First-principles data

formula	space group	case	theory	result
Cd6Se5Te	R3	+3% uniaxial strain along [0001], other dimensions held	DFT (PBEsol)	average nearest-neighbor distance ⟨d<sub>NN</sub>⟩ 2.674 Å; minimum distance from Te to its nearest neighbors 2.804 Å; maximum first-shell bond length around tellurium 2.821 Å
HfZr	P-6m2	under biaxial strain of +2% in the (0001) plane, other dimensions fixed	DFT (PBEsol)	average nearest-neighbor distance ⟨d<sub>NN</sub>⟩ 3.145 Å; minimum distance from Zr to its nearest neighbors 3.145 Å; maximum first-shell bond length around zirconium 3.232 Å
NiMnSb	I-4m2	cell parameters taken from AuMnSb	DFT (PBE)	average nearest-neighbor distance ⟨d<sub>NN</sub>⟩ 2.787 Å; average Ni-site bond length (8 nearest neighbors) 2.787 Å
CrTaN<sub>2</sub>	Cm	cell parameters taken from CrMoN<sub>2</sub>	DFT (PBEsol)	average nearest-neighbor distance ⟨d<sub>NN</sub>⟩ 1.983 Å; average Ta-site bond length (5 nearest neighbors) 2.093 Å